Within rev-vdW-DF2//r2SCAN+rVV10, the reaction 1/2 Cl2(g) → Cl(surface) on W(110) + 0.5 ML O (2×1, 3-fold hollow) + 10.6 Cl(ads) per nm² (surface unit cell of 1.13 nm²) (remark: r2SCAN+rVV10 missed its lab check; a rebuilt layer, which a real surface needn't reach) is found to have an average reaction energy from zero to this coverage of -1.57 eV and an average ΔE of reaction over the coverage range from 7.1 per nm² to the present coverage of -0.83 eV.
aqueous [Al(C6H15NO3)(H2O)5]³⁺ (octahedral, singlet, ligand bound by 1 alcohol O, protonated at alcohol O ×2 and amine N; ligand, in any protonation state: triethanolamine) was studied in B3LYP-D4/C-PCM with 12 explicit outer waters, where its mean Al–O bond length to the ligand's alcohol group equals 1.822 angstrom, its d_avg(Al–OH₂) equals 1.924 angstrom, its number of hydrogen bonds donated to outer-sphere water molecules equals 10 and its no. of H-bonds accepted from outer H₂O equals 4.